DFT results

LDA gives ordered Hf0.5Ti0.5TaO4 in No. 65 a density of states within about 0.4 eV of the Fermi energy of 0.489 states/eV per atom, a spin polarisation near the Fermi level of 32.33 % and a largest atomic spin magnetic moment of 0.505 μ_B.
PBE predicts that MgTi11Si8 in No. 83 (+1.6% equibiaxial strain in (001)) has a density of states within about 0.4 eV of the Fermi energy of 0.746 states/eV per atom, an energy relative to the unstrained structure of 5.178 meV atom⁻¹ and a direction-averaged in-plane stress σ_ip (positive for tension) of 3.649 GPa.
r2SCAN gives Hf5ZrN6 in No. 10 (+1% [010] uniaxial strain) a density of states within about 0.4 eV of the Fermi energy of 0.294 states/eV per atom, an energy relative to the unstrained structure of 1.277 meV atom⁻¹ and a longitudinal stress in uniaxial tension (+) or compression (−) of 3.615 GPa.
LAK predicts that Pt6CoNiSi8 in No. 8 (+3% equibiaxial strain in (001)) has a density of states within about 0.4 eV of the Fermi energy of 0.268 states/eV per atom.
r2SCAN predicts that ordered W0.25Mo0.75C in No. 194 (-1.2% equibiaxial strain in (0001)) has a density of states within about 0.4 eV of the Fermi energy of 0.311 states/eV per atom, an energy relative to the unstrained structure of 6.482 meV atom⁻¹ and a direction-averaged in-plane stress σ_ip (positive for tension) of -8.549 GPa.
PBEsol gives CoAg2Al in No. 156 (FM ordering) a density of states within about 0.4 eV of the Fermi energy of 0.696 states/eV per atom, a spin polarisation near the Fermi level of -42.59 % and a largest atomic spin magnetic moment of 1.244 μ_B.
GFN1-xTB (tight binding) gives ZrWS4 in No. 7 a density of states within about 0.4 eV of the Fermi energy of 0.815 states/eV per atom, a G_H of 30.77 GPa, a polycrystalline Young's modulus (Hill) of 79.88 GPa, a Poisson's ratio ν_H in the Hill approximation of 0.298, a polycrystalline P-wave velocity of 4.304 km/s and a S-wave velocity of the polycrystalline material of 2.308 km/s.
PBE predicts that TiTa5C6 in No. 164 has a density of states within about 0.4 eV of the Fermi energy of 0.307 states/eV per atom.
PBE gives Mn3IrN in No. 115 a density of states within about 0.4 eV of the Fermi energy of 0.637 states/eV per atom and a largest atomic spin magnetic moment of 2.732 μ_B.
GFN1-xTB (tight binding) gives TaW3S2Se6 in Pm (+0.75% uniaxial strain along [001]) a density of states within about 0.4 eV of the Fermi energy of 0.275 states/eV per atom, an energy relative to the unstrained structure of 0.223 meV atom⁻¹ and a longitudinal stress in uniaxial tension (+) or compression (−) of 0.512 GPa.
PBE predicts that Ta3PbS6 in No. 193 has a density of states within about 0.4 eV of the Fermi energy of 0.263 states/eV per atom.
PBE predicts that HfVO4 in No. 26 (+0.5% [001] uniaxial strain) has a density of states within about 0.4 eV of the Fermi energy of 0.191 states/eV per atom, a spin polarisation near the Fermi level of 82.98 % and a largest atomic spin magnetic moment of 1.130 μ_B.